Simulation summary

We ran ωB97M-V/SMD//B3LYP-D4 on the aqueous cleavage of the Si-Cl bond of Si(OSiH3)(OH)2-Cl (a cluster model of SiO2 with leftover Cl) by water (helped by HF) (1 M etchant, 3 more waters treated explicitly, associative channel) (remark: this method missed its lab check) and found that its Gibbs free energy barrier at 25 °C (largest rise from the reactants or any preceding minimum) is 45.1 kJ mol⁻¹, its decadic logarithm of the Eyring–Polanyi rate per bond in s⁻¹ at 25 °C with etchant at 1 mol dm⁻³ is 4.9 and its per-bond log_10(k_TST/L mol⁻¹ s⁻¹) at 25 °C in the dilute limit is 4.9.
When the two-HF pathway for Zr–O cleavage in the Zr(OH)₃-OZr(OH)₃ model of ZrO₂ in aqueous solution (with 3 extra waters treated explicitly, 1 mol L⁻¹ preassembled etchant, metal first coordinates the incoming group) is calculated with r2SCAN-D4/SMD//B3LYP-D4 (remark: this method missed its lab check; the metal has fewer neighbors than in many solids, so may react far more easily than its film; the metal may hold too few waters; ωB97M-V's barriers on metals are below measured ones; forms with a further bridge, which can be much lower, were left out), the Gibbs free energy barrier at 25 °C (largest rise from the reactants or any preceding minimum) is 45.8 kJ mol⁻¹ and the log10 of the reaction rate per bond in 1/s from the Eyring equation at 25 °C with the preassociated etchant complex at 1 M is 4.8.
We ran r2SCAN-D4/SMD//B3LYP-D4 on the aqueous cleavage of the Ge-Ge bond of Ge(GeH3)(OH)2-GeH3 (a cluster model of germanium) by water (helped by ethylenediamine) (1 M etchant, 3 more waters treated explicitly, associative channel) (remark: this method missed its lab check; ωB97M-V's barriers for Ge and SiGe are far above those from measured etch rates) and found that its Gibbs free energy barrier at 25 °C (largest rise from the reactants or any preceding minimum) is 74.1 kJ mol⁻¹ and its decadic logarithm of the Eyring–Polanyi rate per bond in s⁻¹ at 25 °C with etchant at 1 mol dm⁻³ is -0.2.
We ran ωB97M-V/SMD//B3LYP-D4 on the aqueous cleavage of the Si-O bond of Si(OH)2-O in the ring Si(OH)2O(Si(OH)2O) (a cluster model of strained SiO2) by HF with H3O⁺ (microsolvated by 3 additional H2O, c(preassociated etchant) = 1 mol/L, competing associative path, not the lowest path found) (remark: this method missed its lab check) and found that its Gibbs free energy barrier at 25 °C (largest rise from the reactants or any preceding minimum) is 34.3 kJ mol⁻¹.
We ran PBE0-D3(BJ)/SMD//B3LYP-D4 on the aqueous cleavage of the Sn-O bond of Sn(CH3)(OH)2-OSn(OH)2CH3 (a cluster model of a tin-oxo resist) by HF with H3O⁺ (3 further explicit waters, etchant at 1 mol/L, its parts already together, an alternative to the lowest path found, a path on which the metal first binds the new group) (remark: this method missed its lab check; the metal has fewer neighbors than in many solids, so may react far more easily than its film; the metal may hold too few waters; ωB97M-V's barriers on metals are below measured ones; forms with a further bridge, which can be much lower, were left out) and found that its Gibbs free energy barrier at 25 °C (largest rise from the reactants or any preceding minimum) is 40.4 kJ mol⁻¹.
We ran r2SCAN-D4/SMD//B3LYP-D4 on the aqueous oxidation of the Si-H bond of Si(BH3⁻)(SiH3)(OH)-H (a cluster model of silicon with boron) by H2O2 (oxidation in a single elementary step, 1 molar etchant, 3 more waters included explicitly) (remark: this method missed its lab check; B3LYP-D4 and ωB97M-V disagree, so the saddle may be misplaced) and found that its Gibbs free energy barrier at 25 °C (largest rise from the reactants or any preceding minimum) is 71.2 kJ mol⁻¹ and its decadic logarithm of the Eyring–Polanyi rate per bond in s⁻¹ at 25 °C with etchant at 1 mol dm⁻³ is 0.3.
When hydrolytic cleavage of the silicon–oxygen bond of the SiO₂ model compound SiF₃-OSi(OH)₂F by H2O in an aqueous medium (3 additional explicit water molecules, pure water, associative pathway, not the lowest one found) is calculated with LC-ωPBE-D3(BJ)/SMD//B3LYP-D4 (remark: this method missed its lab check), the Gibbs free energy barrier at 25 °C (largest rise from the reactants or any preceding minimum) is 30.1 kJ mol⁻¹.
We ran ωB97M-V/C-PCM//B3LYP-D4 on Ge-Ge bond cleavage by F⁻ in the germanium cluster model GeH(OH)₂-GeH₃ in water (3 additional explicit water molecules, 1 M etchant, associative pathway, not the lowest path found) (remark: this method missed its lab check; ωB97M-V's barriers for Ge and SiGe are far above those from measured etch rates) and found that its Gibbs free energy barrier at 25 °C (largest rise from the reactants or any preceding minimum) is 108.3 kJ mol⁻¹.
We ran LC-ωPBE-D3(BJ)/SMD//B3LYP-D4 on the acidic hydrolysis of SiH(SiH₃)₂–Br (a cluster model for Si after halogen-based etching) at its Si–Br bond by H₃O⁺ in water (1 M etchant, 3 more waters treated explicitly, associative channel) (remark: this method missed its lab check; probably too high, as the hydronium must stay beside the bond) and found that its Gibbs free energy barrier at 25 °C (largest rise from the reactants or any preceding minimum) is 59.2 kJ mol⁻¹ and its decadic logarithm of the Eyring–Polanyi rate per bond in s⁻¹ at 25 °C with etchant at 1 mol dm⁻³ is 2.4.
When the aqueous cleavage of the Sn-O bond of Sn(OH)3-OSn(OH)3 (a cluster model of SnO2) by acid hydrolysis with H3O⁺ (1 further explicit water, etchant at 1 mol/L, hydrolysis) is calculated with r2SCAN-D4/SMD//B3LYP-D4 (remark: this method missed its lab check; the metal has fewer neighbors than in many solids, so may react far more easily than its film; the metal may hold too few waters; with so few waters the separated reactants lie too high, so the etchant seems too reactive; ωB97M-V's barriers on metals are below measured ones; forms with a further bridge, which can be much lower, were left out), the Gibbs free energy barrier at 25 °C (largest rise from the reactants or any preceding minimum) is 39.5 kJ mol⁻¹ and the decadic logarithm of the Eyring–Polanyi rate per bond in s⁻¹ at 25 °C with etchant at 1 mol dm⁻³ is 5.9.
We ran r2SCAN-D4/SMD//B3LYP-D4 on the aqueous cleavage of the Si-C bond of Si(OH)3-C≡CH (a cluster model of a low-k film, as made or after a plasma) by water (3 additional explicit water molecules, pure water, associative pathway, not the lowest one found) (remark: this method missed its lab check) and found that its Gibbs free energy barrier at 25 °C (largest rise from the reactants or any preceding minimum) is 99.8 kJ mol⁻¹.
When the aqueous cleavage of the Si-C bond of Si(OH)3-CH2SiH3 (a cluster model of SiC or SiCO) by water (helped by ethylenediamine) (1 M etchant, 3 more waters treated explicitly, associative channel) is calculated with ωB97M-V/SMD//B3LYP-D4 (remark: this method missed its lab check), the Gibbs free energy barrier at 25 °C (largest rise from the reactants or any preceding minimum) is 117.8 kJ mol⁻¹, the decadic logarithm of the Eyring–Polanyi rate per bond in s⁻¹ at 25 °C with etchant at 1 mol dm⁻³ is -7.8 and the per-bond log_10(k_TST/L mol⁻¹ s⁻¹) at 25 °C in the dilute limit is -7.8.
We ran LC-ωPBE-D3(BJ)/SMD//B3LYP-D4 on the cleavage of the Si-N bond in Si(NH₂)₂(OH)-NHSiH₃ (Si3N4 cluster model) by aqueous HF in the presence of acetic acid (3 additional explicit water molecules, 1 M preassociated etchant, associative pathway) (remark: this method missed its lab check; probably overstates the barrier, as another protonated group would leave first; a lower path may exist; ωB97M-V's Si-N barriers are far below those from measured etch rates) and found that its Gibbs free energy of activation ΔG‡ at 25 °C for the greatest climb from the reactants or any previously reached minimum (whether or not on the path) is 63.9 kJ mol⁻¹ and its log10 of the reaction rate per bond in 1/s from the Eyring equation at 25 °C with the preassociated etchant complex at 1 M is 1.6.
When the aqueous cleavage of the Si-O bond of SiF3-OPO(OH)2 (a cluster model of phosphosilicate glass) by water (3 further explicit waters, in pure water, associative path) is calculated with r2SCAN-D4/SMD//B3LYP-D4 (remark: this method missed its lab check), the Gibbs free energy barrier at 25 °C (largest rise from the reactants or any preceding minimum) is 17.8 kJ mol⁻¹ and the log10 of the Eyring rate constant per bond (s⁻¹) in pure water at 25 °C is 9.7.
When the HF₂⁻-induced cleavage in water of the Si-Si bond in the Si(OH)-Si dimer of a silicon cluster model (a nine-atom Si(100) cage plus H caps) (1 M etchant, 3 more waters treated explicitly, associative channel) is calculated with LC-ωPBE-D3(BJ)/SMD//B3LYP-D4 (remark: this method missed its lab check), the Gibbs free energy barrier at 25 °C (largest rise from the reactants or any preceding minimum) is 64.5 kJ mol⁻¹ and the decadic logarithm of the Eyring–Polanyi rate per bond in s⁻¹ at 25 °C with etchant at 1 mol dm⁻³ is 1.5.
We ran ωB97M-V/SMD//B3LYP-D4 on the aqueous oxidation of the Si-Si bond of SiH2(OH)-SiH2BH3⁻ (a cluster model of boron-doped silicon) by HO2⁻ (3 additional explicit water molecules, 1 M etchant, stepwise oxidation) (remark: this method missed its lab check; continuum solvation is poor at so high a charge) and found that its Gibbs free energy barrier at 25 °C (largest rise from the reactants or any preceding minimum) is 53.9 kJ mol⁻¹, its decadic logarithm of the Eyring–Polanyi rate per bond in s⁻¹ at 25 °C with etchant at 1 mol dm⁻³ is 3.3 and its per-bond log_10(k_TST/L mol⁻¹ s⁻¹) at 25 °C in the dilute limit is 3.3.
When Ge-Si bond oxidation in an aqueous medium with HOCl as the oxidizing agent (SiGe represented by a GeH₂(SiH₃)-SiH₃ cluster) (oxidation in a single elementary step, 1 molar etchant, 3 more waters included explicitly) is calculated with PBE0-D3(BJ)/SMD//B3LYP-D4 (remark: this method missed its lab check; ωB97M-V's barriers for Ge and SiGe are far above those from measured etch rates), the Gibbs free energy barrier at 25 °C (largest rise from the reactants or any preceding minimum) is 86.5 kJ mol⁻¹ and the decadic logarithm of the Eyring–Polanyi rate per bond in s⁻¹ at 25 °C with etchant at 1 mol dm⁻³ is -2.4.
We ran LC-ωPBE-D3(BJ)/SMD//B3LYP-D4 on OH⁻-mediated Hf–O bond scission in the HfO₂ model cluster Hf(OH)₃-OHf(OH)₃ in water (2 extra explicit H2O, [etchant] = 1 M, hydrolysis pathway) (remark: this method missed its lab check; the metal has fewer neighbors than in many solids, so may react far more easily than its film; the metal may hold too few waters; ωB97M-V's barriers on metals are below measured ones; forms with a further bridge, which can be much lower, were left out) and found that its Gibbs free energy barrier at 25 °C (largest rise from the reactants or any preceding minimum) is 57.4 kJ mol⁻¹ and its decadic logarithm of the Eyring–Polanyi rate per bond in s⁻¹ at 25 °C with etchant at 1 mol dm⁻³ is 2.7.
We ran LC-ωPBE-D3(BJ)/SMD//B3LYP-D4 on the H₃O⁺-assisted cleavage of the Si–N bond of SiF₃-NHSiH₃ (a Si3N4 model cluster) by H₃PO₄ in water (3 additional explicit water molecules, 1 M preassociated etchant, associative pathway) (remark: this method missed its lab check; ωB97M-V's Si-N barriers are far below those from measured etch rates) and found that its Gibbs free energy barrier at 25 °C (largest rise from the reactants or any preceding minimum) is 59.1 kJ mol⁻¹ and its log10 of the reaction rate per bond in 1/s from the Eyring equation at 25 °C with the preassociated etchant complex at 1 M is 2.4.
We ran PBE0-D3(BJ)/SMD//B3LYP-D4 on germanium Ge-Ge bond oxidation (aqueous, oxidizer H₂SO₅, cluster model GeH₂(GeH₃)-GeH₃) (microsolvated by 3 additional waters, 1 M etchant with its components preassociated, oxidation in a single step) (remark: this method missed its lab check; B3LYP-D4 and ωB97M-V disagree, so the saddle may be misplaced; ωB97M-V's barriers for Ge and SiGe are far above those from measured etch rates) and found that its Gibbs free energy barrier at 25 °C (largest rise from the reactants or any preceding minimum) is 118.2 kJ mol⁻¹ and its log10 of the reaction rate per bond in 1/s from the Eyring equation at 25 °C with the preassociated etchant complex at 1 M is -7.9.
When Al–N bond cleavage by aqueous HF in [Al(OH)₃–NH₂]⁻ (a cluster model of AlN in alkaline solution) (explicit solvation by 3 further H2O, 1 mol dm⁻³ etchant, mechanism in which the metal first coordinates the new ligand) is calculated with DLPNO-CCSD(T)/CBS//B3LYP-D4 plus ωB97M-V/SMD solvation (remark: this method missed its lab check; the metal has fewer neighbors than in many solids, so may react far more easily than its film; the metal may hold too few waters; ωB97M-V's barriers on metals are below measured ones), the Gibbs free energy barrier at 25 °C (largest rise from the reactants or any preceding minimum) is 8.4 kJ mol⁻¹ and the decadic logarithm of the Eyring–Polanyi rate per bond in s⁻¹ at 25 °C with etchant at 1 mol dm⁻³ is 11.3.
We ran ωB97M-V/SMD//B3LYP-D4 on the H₃PO₄-promoted aqueous-phase hydrolysis of the Si-N linkage in the Si(NH₂)₃-NHSi(CH₃)₃ cluster representing SiCN (1 M etchant, 3 more waters treated explicitly, associative channel) (remark: this method missed its lab check; the vibrations don't confirm a saddle; probably overstates the barrier, as another protonated group would leave first; ωB97M-V's Si-N barriers are far below those from measured etch rates) and found that its Gibbs free energy of activation ΔG‡ at 25 °C for the greatest climb from the reactants or any previously reached minimum (whether or not on the path) is 85.8 kJ mol⁻¹ and its decadic logarithm of the Eyring–Polanyi rate per bond in s⁻¹ at 25 °C with etchant at 1 mol dm⁻³ is -2.2.
When the aqueous-phase H₂O₂ oxidation of the SiH₂(OH)-SiH₂OH cluster model of Si at its Si-Si bond (3 additional explicit water molecules, 1 M etchant, stepwise oxidation) is calculated with ωB97M-V/C-PCM//B3LYP-D4 (remark: this method missed its lab check), the Gibbs free energy barrier at 25 °C (largest rise from the reactants or any preceding minimum) is 87.9 kJ mol⁻¹ and the decadic logarithm of the Eyring–Polanyi rate per bond in s⁻¹ at 25 °C with etchant at 1 mol dm⁻³ is -2.6.
We ran ωB97M-V/C-PCM//B3LYP-D4 on the aqueous cleavage of the Si-O bond of Si(OH)2-O in the ring Si(OH)2O(Si(OH)2O)3 (a cluster model of SiO2) by water (3 additional explicit water molecules, pure water, associative pathway, not the lowest one found) (remark: this method missed its lab check) and found that its Gibbs free energy barrier at 25 °C (largest rise from the reactants or any preceding minimum) is 85.1 kJ mol⁻¹.